Calculations on CaAlGa3O7 in P1 with PBE yield a mean bond length at the Al site for 4-fold coordination of 1.786 Å.